Within hybrid DFT (HSE06), a Na dopant on a Si site (NaSi) in A15 Cr3Si (substitution level 1/8) is found to have an electronic DOS in a window of about ±0.4 eV centered on the Fermi energy of 0.511 states/eV per atom.
Within DFT (r2SCAN), a neutral Ni antisite on the Fe site (NiFe) (next to 9 Fe and 3 Mn) in NiFe2Mn in P3m1 (supercell size: 36 atoms) (remark: doubtful: the cells may differ in a second way, such as a distortion that only some of them made, so their differences needn't come from the stated change) is found to have an electronic DOS in a window of about ±0.4 eV centered on the Fermi energy of 0.846 states/eV per atom and a spin polarisation in the vicinity of the Fermi level of -61.89 %.
Within v2-sregTM, MoHfV2O8 in Cmm2 is found to have an electronic DOS in a window of about ±0.4 eV centered on the Fermi energy of 0.388 states/eV per atom, a spin polarisation in the vicinity of the Fermi level of 45.61 % and a largest on-site spin moment of 1.244 μ_B.
Within AM05, ordered Sn0.5Si0.1Ge0.4 in Cm is found to have an electronic DOS in a window of about ±0.4 eV centered on the Fermi energy of 0.092 states/eV per atom.
Within HISS, RuLiO3 in Pnma is found to have an electronic DOS in a window of about ±0.4 eV centered on the Fermi energy of 0.223 states/eV per atom.
Within vdW-DF3-opt1, ZnFeTa4 in P4/mcc is found to have an electronic DOS in a window of about ±0.4 eV centered on the Fermi energy of 1.071 states/eV per atom.
A neutral Ti-on-Mo antisite (next to 6 Mo and 2 Ti) in TiMo8 in I4/mmm (27-atom cell) was studied in HISS, where its electronic DOS in a window of about ±0.4 eV centered on the Fermi energy equals 0.422 states/eV per atom.
A Cd dopant on an Al site (CdAl) in AlAu in Cmcm (substitution level 1/12) was studied in DFT (PBEsol), where its electronic DOS in a window of about ±0.4 eV centered on the Fermi energy equals 0.264 states/eV per atom.